Calculated properties

rev-vdW-DF2 on r²SCAN+rVV10 geometries gives one Si atom on a free-standing h-BN sheet one atomic layer thick with a hole made by removing one six-membered ring, its 6 edge atoms each bearing a single H (remark: barely checked against measurements; a lower state that displaces an atom of the sheet isn't counted) a binding energy at the most stable site (relative to the free atom, positive if bound) of 1.20 eV and a deepest-site energy with respect to the adsorbed atom on the undefected layer of -0.43 eV.
HSE06 hybrid DFT gives an O atom (bonded to 4 Hf at 2.11 to 2.35 Å; 2.1 Å from the defect's centre; 1.6 Å into the amorphous HfO2 from the SiO2/HfO2 interface nearest the channel's upper face) at an O vacancy (charge 0; 3.5 Å into the amorphous HfO2 from the SiO2/HfO2 interface nearest the channel's upper face) in a stack of HfO2/SiO2 on Si(110) (remark: one small model of the interface) a q_O (IAO, ground state) of -0.82 e.
transition-state theory with Eckart tunneling on PW6B95-D3(BJ)//ωB97X-D3(BJ) predicts that the gas-phase protolysis of the tantalum complex Ta(N(CH3)2)5 by N2H4 to give Ta(N(CH3)2)4(NH2NH) + HN(CH3)2 (remark: the same calculation in ωB97M-V missed its lab check on rates) has a log10(k∞/cm³ molecule⁻¹ s⁻¹) at 100 °C of -19.1, a log10(k∞/cm³ molecule⁻¹ s⁻¹) at 200 °C of -18.4, a log10(k∞/cm³ molecule⁻¹ s⁻¹) at 300 °C of -17.9 and a log10(k∞/cm³ molecule⁻¹ s⁻¹) at 400 °C of -17.4.
r²SCAN+rVV10 predicts that the reaction Zr(acnac)* + F* + Hacnac(g) → Zr(acnac)2* + HF(g) (acnac = 4-iminopent-2-en-2-olate) at a top Zr atom (originally bonded to 6 F; already out on the surface, 6.4 Å from its lattice site) on fluorine-terminated m-ZrO2(-111) with a F surface density of 18.0 nm⁻² (for a reconstructed variant of the surface, lateral cell area 1.33 nm²) (remark: not checked against measurements; includes a rearrangement of the surface; the surface has many rebuilt forms, and lower ones may exist; the surface is metastable, as it has a lower form) has a ΔE_rxn for the ligand-uptake step of -0.60 eV.
ωB97M-V/SMD//B3LYP-D4 predicts that the aqueous cleavage of the Si-As bond of SiH2(OH)-AsH2 (a cluster model of arsenic-doped silicon) by acid hydrolysis with H3O⁺ (3 further explicit waters, etchant at 1 mol/L, associative path) (remark: this method missed its lab check; no saddle was found, so a constrained structure stands in for it; in ωB97M-V/SMD it lies below a neighboring minimum, so is no barrier from that side; probably too high, as the hydronium must stay beside the bond) has a Gibbs free energy of TS2 (Si–O bond formation) relative to the separated reactants at 25 °C of 62.7 kJ/mol.
r2SCAN meta-GGA gives N_O near the a-SiO2/a-InGaZnO4 interface (0.3 Å into the amorphous SiO2 from interface 1, at a site bonded to 1 In + 1 Si + 1 Zn, Fermi level at the VBM of amorphous InGaZnO4, against N2 molecules and O2 molecules) (remark: one site in one model; includes a wider rearrangement of the stack; not converged with the cell's size; not checked against measurements) a formation energy of the defect with charge q = +3 of 2.12 eV, a formation energy of the defect with charge q = +2 of 3.25 eV and a formation energy of the defect with charge q = -1 of 6.09 eV.
HISS gives interstitial H near the interface of amorphous Al2O3 on SnO(001) (5.3 Å into the SnO layer from interface 2, coordination 1 O (q = +1) and 2 Sn (q = -1)) (remark: one site in one model; the same calculation in HSE06 missed its lab check) a disproportionation energy U_eff for 2 D^q → D^(q+1) + D^(q−1), q = 0 of -0.78 eV.
HSE06 ΔSCF on r²SCAN+rVV10 geometries predicts that an O atom (bonded to C) of intact adsorbed CO2 on buckled-dimer Si0.5Ge0.5(100)p(2×2) surface without adsorbates (at a coverage of 0.82/nm²) (remark: not checked against measurements; one random arrangement of the alloy; less sure, as electrons probably drifted into a level that the hole pulls down) has an O 1s binding energy shift relative to O bonded to C in gas-phase CO2 of -5.46 eV.